First-principles data

Crystal, Symmetry, System, Method, Remark, Result, experimental value
WGaBr6, "F-43m, no. 216", -, WC, -, volume 31.0 Å³ per atom, -
CrFeIr2, P2/m, -, optB88-vdW, -, density of states within about 0.2 eV of the Fermi level 0.965 states/eV per atom; spin polarisation near the Fermi level 12.68 %; largest spin moment on one atom 1.370 μB, -
BaCaHf2O6, Amm2, -, r2SCAN, -, density 7.465 g/cm³; mean distance to the nearest neighbour 2.157 Å; lattice constant a 8.220 Å; lattice constant b 5.805 Å; lattice constant c 5.877 Å; mean distance from the Hf site to its 6 nearest neighbours 2.065 Å, -
C12H28NiP2Se4, "P21/c, no. 14", at 4.5 GPa, HSE06, doubtful, hole mass (harmonic mean over directions) 4.776 m_e, -
RbPH, "P1, no. 1", -, r2SCAN, -, bulk modulus 12 GPa, -
Na2Ge2Se5, "P21/c, no. 14", -, PBEsol, without LO-TO splitting, highest zone-center phonon 310 cm⁻¹, -
La2Fe4AsPN2, "Amm2, no. 38", no spin, HSE06, -, theoretical band gap 0.00 eV, -
LaScAl2O6, "P-3m1, no. 164", -, HSE06, -, reflectance at 589 nm 9.999 %; refractive index at 589 nm 1.925; extinction coefficient at 589 nm 0.000; refractive index at 193 nm 2.497; extinction coefficient at 193 nm 0.425, -
Sr4WSnO8, "P4/mmm, no. 123", "+4.5% uniaxial strain along [100], other dimensions held", r2SCAN, -, theoretical band gap 0.00 eV, -
AgGaSe2, "P-4m2, no. 115", -, PET-OMat-S (machine-learned potential), -, elastic constant C44 24.46 GPa; Poisson's ratio (Hill average) 0.339; longitudinal speed of sound in a polycrystal 3.695 km/s; transverse speed of sound in a polycrystal 1.824 km/s; elastic Debye temperature 206.4 K, "AgGaSe2 (chalcopyrite, I-42d): Debye temperature 156 K"
Mn4Pd8MgGaBi2, C2/m, -, r2SCAN, -, bulk modulus 113 GPa, -
ordered Hf0.25Zr0.75Se2, "P-4m2, no. 115", -, PBEsol, doubtful: the gap is so narrow that the bands may be inverted, hole mass (harmonic mean over directions) 0.236 m_e, -